Computed values

With r2SCAN+rVV10, we obtain for the reaction Se-Se + CH3OH → Se-OCH3 + H-Se of one molecule with one Se-Se bond in vitreous GeSe2 (at one 2.31 Å bond picked for a low product, with the attacked Se bonded to 1 Se and 1 Ge, and the leaving Se to 1 Se and 1 Ge at an angle of 108° to the bond, at the transition state) (remark: a learned potential made the glass; the highest of 2 saddles) an atoms-in-molecules (AIM) charge on the Se undergoing attack of 0.33 e, a Bader charge q(Se) of the leaving atom of 0.02 e, a Bader charge of the molecule-derived O of -1.00 e and a partial charge (Bader) on the transferred H of 0.00 e.